MgPd5 (P-62m); DFT-PBEsol; wavenumber of the lowest-lying optical phonon at the Brillouin zone centre (negative if imaginary): 101.7 cm^-1